Computed values

gas-phase reaction Ru(C2H5)Cp(CO) + SiF(OH)(OSiH3)2 → RuH(OSiF(OSiH3)2)(C2H5)Cp(CO), second reactant: a molecular model of a silanol beside a fluoride; surface modeled: silica; PW6B95-D3(BJ)//ωB97X-D3(BJ) (remark: not checked against measurements; a species has a lower, rearranged form); ΔrH(298 K): 23.6 kJ/mol
Si–C bond scission in Si(OSiH₃)₃-CH₃, a molecular model of low-k organosilicate glass, via acidic hydrolysis with H₃O⁺ in water, reactants plus 3 explicit H2O, etchant conc. 1 M, direct non-adduct route; DLPNO-CCSD(T)/CBS//B3LYP-D4 plus ωB97M-V/SMD solvation (remark: this method missed its lab check; probably too high, as the hydronium must stay beside the bond); Gibbs energy change ΔG for forming the prereaction complex from the separated reactants at 25 °C: 45.2 kJ/mol; Gibbs energy of the transition state relative to the separated reactants (Si-O forms, Si-C breaks and 3 H transfers, 25 °C): 210.0 kJ/mol; free energy of the product complex with respect to the isolated reactants at 25 °C: -36.7 kJ/mol
zinc-blende AlAs (space group F-43m), F on As's site, neutral, F relaxed off the site, like an interstitial beside a vacancy, 1e20 defects/cm³; PBEsol (partly with r²SCAN force constants) + T-matrix and Boltzmann transport (remark: the same calculation in r2SCAN missed its lab check); defect contribution to the mean phonon scattering rate at 0.5 THz: 0.082 ns⁻¹; defect contribution to the mean phonon scattering rate at 1 THz: 1.7 ns⁻¹; defect contribution to the mean phonon scattering rate at 1.5 THz: 18 ns⁻¹; defect contribution to the mean phonon scattering rate at 2 THz: 66 ns⁻¹; defect contribution to the mean phonon scattering rate at 3 THz: 97 ns⁻¹; defect contribution to the mean phonon scattering rate at 4 THz: 91 ns⁻¹
amorphous HfO₂ on an amorphous In₃GaZn₂O₈ substrate, O atom (bonded to 3 Hf at 2.14 to 2.24 Å and 1 In at 2.29 Å; 0.5 Å into the amorphous HfO2 from the interface) in a stack; r²SCAN ΔSCF on HSE06 geometries (remark: atoms' shifts narrowly missed their lab check; one small model of the interface; includes this model's interface dipole); ΔBE(O 1s) vs. the amorphous In₃GaZn₂O₈ interior mean: 0.39 eV
trimethyl(pyrrolidino)silane adsorbed on bare monoclinic WO3(001), 0.92 intact molecules per nm²; r²SCAN+rVV10 (remark: the gap nearly closes, so it's sensitive to the cell and method; at best metastable, as a reacted form is lower in r2SCAN+rVV10); min. nonbonded d(H···W), H in adsorbate, W in surface: 2.75 angstrom; largest change in d(Si–N) from the free to the adsorbed molecule: 0.036 angstrom; largest change in d(C–N) from the free to the adsorbed molecule: -0.013 angstrom
CH₃NH₂* → CH₃NH* + H* on Co/Si-terminated CoSi₂(110); harmonic transition-state theory on rev-vdW-DF2 (remark: this method missed its lab check on barriers); log10 of the forward rate constant in s⁻¹ at 200 °C: 4.7; log10 of the forward rate constant in s⁻¹ at 300 °C: 6.1; log10 of the forward rate constant in s⁻¹ at 400 °C: 7.1; 300 °C reverse rate constant per site at unit coverages, log10(k/s⁻¹): 2.4; log10 of the reactive sticking probability at 300 °C: -0.9
wurtzite AlN with Zn on 8.33% of the cation sites and Hf on 8.33% of the cation sites, (0001) film at +1% biaxial strain, one quasi-random Al40Zn4Hf4N48 cell, single domain; r²SCAN+rVV10; clamped-ion piezoelectric constant e33: -0.46 C m⁻²; internal-strain term of e33: 2.43 C m⁻²; clamped-ion component C33 of the elastic tensor: 425 GPa
TiN (100), bare, reaction Mo(PhEt)2 → C16H19Mo* + H* (by C-H scission, on the surface's metal atoms; Mo(PhEt)2 = bis(ethylbenzene)molybdenum) at a full inhibitor layer of trimethoxy(propyl)silane (bound by Si(nPr)(OMe)3 → SiC5H13O2* + CH3O*; 1.7 per nm²), 1.78 nm² supercell, gas pressure 10 Pa; transition-state theory on rev-vdW-DF2//r²SCAN+rVV10 (remark: not checked against measurements; an unconfirmed saddle; assumes that the H is carried off; with estimated vibrations); log10 of the site-normalized net reaction rate in s⁻¹ at 150 °C, with competing channels neglected: -21.2; log10 of the site-normalized net reaction rate in s⁻¹ at 250 °C, with competing channels neglected: -17.5; log10 of the site-normalized net reaction rate in s⁻¹ at 350 °C, with competing channels neglected: -14.9
wurtzite GaN (space group P6₃mc), Sr_Ga defect, lowest-energy configuration for each charge state; r2SCAN (remark: not checked against measurements); charge-state -1 relaxation volume, Fermi level pinned to the valence band edge: 15.6 Å3; ΔV_rel (q = -1, EF = EC): 9.9 Å3; ∂E^f/∂ε_biax, (001) plane, tensile ε > 0, q = -1, EF = VBM: -299 meV/%; ∂E_form/∂ε for [100] uniaxial loading with free lateral relaxation, tensile strain positive, charge -1, Fermi energy at the VBM: -101 meV/%
amorphous indium gallium zinc oxide with an atomic ratio of In:Ga:Zn = 1:3:2, Zn atom (bonded to 4 O; 3.76 Å from the defect) at an O vacancy (charge 0; the missing O was bonded to 1 In and 2 Ga; nearest metals Ga at 1.5 Å, Ga at 1.6 Å, In at 2.7 Å, Zn at 3.3 Å and In at 3.5 Å); LAK on r²SCAN geometries (remark: such values missed their lab check; a learned potential made the glass); C_Q(⁶⁷Zn): -29.2 MHz
alpha-quartz GeO2 (space group P3121), In on Ge's site; DD-RSH-CAM (remark: not converged with the cell's size; the host's gap may be too wide; this method missed its lab check); (3+/0) defect level above the top of the valence band: 3.47 eV; (3+/0) defect level below the bottom of the conduction band: 5.20 eV
gas-phase dissociative ionization e⁻ + GeMe3(NHtBu) → GeMe3⁺ + NHtBu + 2 e⁻; r²SCAN-D4//ωB97X-D3(BJ) (remark: not checked against measurements); thermochemical threshold at 0 K: 9.60 eV
free-standing θ-Al₂O₃(100) slab (C2/m) with 6 cation layers, indexed with a = 11.8 Å, b = 2.9 Å, c = 5.6 Å, (2×1) slab, each surface with 2 adsorbed NH₃ per 33 Å²; r²SCAN+rVV10 (remark: not checked against measurements); average Bader charge on the cations of cation plane 1, counting inwards from the surface (mean of the two sides): 2.50 e; average Bader charge on the cations of cation plane 2, counting inwards from the surface (mean of the two sides): 2.51 e; average Bader charge on the cations of cation plane 3, counting inwards from the surface (mean of the two sides): 2.51 e
amorphous In-Ga-Zn oxide (In:Ga:Zn = 1:1:4), O atom (bonded to 1 In, 2 Ga and 1 Zn; 3.97 Å from the defect) at an O vacancy holding one H (charge +1; as H on metal; the missing O was bonded to 1 In, 1 Ga and 1 Zn; nearest metals In at 1.8 Å, Zn at 2.5 Å, Ga at 2.6 Å, In at 3.2 Å and Zn at 3.4 Å); r2SCAN (remark: not checked against measurements; a learned potential made the glass; without the cell's charged background, about 0.2 eV higher per unit of positive charge; with the core hole its sign may differ); initial-state O 1s core-level binding energy shift relative to the O average in the defect-free film: 0.96 eV; defect-induced initial-state shift in the O 1s binding energy of the same atom: 0.20 eV
(0001) face of beta-Si₃N₄ carrying 6.0 NH₂ and 6.0 NH groups per square nanometer, etch step (*N)2(*NH)Zr(NH2) + HF(g) → (*N)2(*NH)ZrF + NH3(g) (HF replacing NH2; Zr in place of the reacting Si atom; the site also has a dative bond to *NH), simulation box with 1.50 nm² in-plane area; HSE06-D3(BJ)//r²SCAN+rVV10; calculated electronic gap of the starting thin slab model, counting surface states: 4.14 eV; slab HOMO energy vs. vacuum before the reaction step: -4.87 eV; slab LUMO energy vs. vacuum before the reaction step: -0.73 eV; calculated thin-slab E_gap incl. surface states after reaction and desorption of any volatile product: 4.35 eV; E_HOMO − E_vac of the slab (after the step, any gaseous product desorbed): -5.14 eV; lowest unoccupied energy level of the slab relative to vacuum after the reaction step and removal of any gaseous product: -0.79 eV
m-HfO₂, Nᵢ–F_O, charge +1, spin 1/2, on the O site with 3 Hf at a mean 2.08 Å, about C1 symmetry, nucleus: O with 1 N at 1.39 Å and 3 Hf at 2.16 to 2.31 Å, 1.39 Å from the atom with the most spin; PBEsol on HSE06 geometries (remark: this charge is never the stable one); isotropic hyperfine parameter a for ¹⁷O: -9.04 MHz; anisotropic part b of the ¹⁷O hyperfine interaction (A∥ = a_iso + 2b): -33.7 MHz; e²qQ/h for ¹⁷O: -8.96 MHz; spin-up minus spin-down electron count in the atom's Voronoi cell: 0.186 electrons